Calculated properties

Crystal; Case; Theory; Bond length Br-Br [Å]; Bond length Br-Hf (to the surface) [Å]; Height above the adsorbate-free surface's top heavy atom [Å]
hydroxylated (1̄11) face of monoclinic-phase HfO₂ bearing 2.3 terminal and 2.3 bridging OH groups per square nanometer; Br atom (bonded to Br, and to Hf of the surface) of intact adsorbed Br2, surface concentration Γ = 0.76 nm⁻²; r²SCAN+rVV10; 2.39; 3.20; 1.1